According to r2SCAN, HfMn4Sn in F-43m has a mean Bader atomic volume of hafnium of 15.4 Å^3, a mean Bader atomic volume of manganese of 14.3 Å^3 and a mean Bader atomic volume of tin of 22.0 Å^3.

According to r2SCAN, Y₃TiGa₁₂ in No. 123 has a mean Bader atomic volume of yttrium of 15.0 Å^3, a mean Bader atomic volume of titanium of 11.8 Å^3 and a mean Bader atomic volume of gallium of 19.5 Å^3.